Simulation summary

With rev-vdW-DF2, we obtain for the dissociation of adsorbed CH3CH(CH3)OH into CH3CH(CH3)O* and H* on Ru(0001) bearing 1.3 2,3-dimethyl-1,3-butadiene per nm² (1.59 nm² cell, dmbd: 2,3-dimethylbutadiene) a O-H distance in the transition state (breaking bond) of 1.42 Å, a magnitude of the transition state's imaginary frequency (rigid slab) of 1174 cm-1, a net Bader charge on the adsorbate in the transition state of -0.39 e and a zero-point correction to the forward barrier of -0.24 eV.